{"compound": "Sr4Al6O13", "space_group": "I-43m", "method": "r2SCAN+rVV10", "magnetic moment [μB per atom]": 0.00}
{"compound": "monoclinic LiSr2MgZnGaN4", "space_group": "P21", "method": "HSEsol", "calculated band gap [eV]": 2.78}